DFT results

Formula & Space group & Case & Functional & Remark & Formation energy [eV] \\
\hline
LaScNiS3 & P21/m & neutral Ni vacancy, 24-atom cell, from the pure elements & PBEsol & - & 0.3 \\
Pt$_{5}$Se$_{6}$Te$_{4}$ & P-1 & neutral Pt-on-Te antisite defect (site 1 of 2), 30-atom simulation cell, with respect to the elemental phases & HSE06 & doubtful: it includes the strain energy of another functional's geometry & 1.1 \\
Ti4N & Cmmm & neutral N interstitial, 30-atom cell, Ti-rich & AM05 & doubtful: it includes the strain energy of another functional's geometry & -0.4 \\
Fe$_{2}$CoGa & P4/mmm & neutral N at an interstitial site, 32-atom simulation cell, with respect to the elemental phases & r2SCAN & - & 0.8 \\